{"formula": "Ag2PbS3", "sg": "Cmc21, #36", "xc": "SevenNet-0 (machine-learned potential)", "lowest optical phonon frequency at Γ (imaginary shown as negative) [cm⁻¹]": 16.34}
{"formula": "LuNbO4 (lutetium niobate)", "sg": "P4/nbm, #125", "xc": "SevenNet-l3i5 (machine-learned potential)", "lowest optical phonon frequency at Γ (imaginary shown as negative) [cm⁻¹]": 80.60}
{"formula": "In2GaAlN4", "sg": "R3m, #160", "xc": "DFT (PBEsol)", "lowest optical phonon frequency at Γ (imaginary shown as negative) [cm⁻¹]": 64.71, "mean κ_lat (T = 300 K) [W m-1 K-1]": 63.36, "κL perpendicular to c at 300 K [W m-1 K-1]": 72.79, "directionally averaged lattice thermal conductivity at 300 K without isotope scattering [W m-1 K-1]": 65.17}
{"formula": "RbCu3O2", "sg": "P-3m1, #164", "xc": "r2SCAN meta-GGA", "lowest optical phonon frequency at Γ (imaginary shown as negative) [cm⁻¹]": 45.81, "mean κ_lat (T = 300 K) [W m-1 K-1]": 1.066, "κL perpendicular to c at 300 K [W m-1 K-1]": 1.412, "lattice thermal conductivity in the c direction at 300 K [W m-1 K-1]": 0.374, "directionally averaged lattice thermal conductivity at 300 K without isotope scattering [W m-1 K-1]": 1.076}
{"formula": "Pd3Zn", "sg": "Pm-3m, #221", "case": "-1.5% isotropic strain within the (001) plane", "xc": "HSE12", "lowest optical phonon frequency at Γ (imaginary shown as negative) [cm⁻¹]": 121.0}
{"formula": "Ga2AlBN4", "sg": "P-42m, #111", "xc": "DFT (PBEsol)", "lowest optical phonon frequency at Γ (imaginary shown as negative) [cm⁻¹]": 199.7, "one-third of the trace of the high-frequency dielectric tensor": 5.543, "long-wavelength index of refraction (isotropic average)": 2.354, "linear birefringence (e-ray index minus o-ray index)": 0.034}
{"formula": "GaAl2As2P", "sg": "Cm, #8", "xc": "PET-OMat-S (machine-learned potential)", "lowest optical phonon frequency at Γ (imaginary shown as negative) [cm⁻¹]": 85.18, "mean κ_lat (T = 300 K) [W m-1 K-1]": 29.26, "directionally averaged lattice thermal conductivity at 300 K without isotope scattering [W m-1 K-1]": 29.67}
{"formula": "LiCaAs", "sg": "P4/nmm", "xc": "SevenNet-l3i5 (machine-learned potential)", "remark": "doubtful: it relaxed to a cell whose proportions differ from the given one's by over 8%", "lowest optical phonon frequency at Γ (imaginary shown as negative) [cm⁻¹]": -133.4}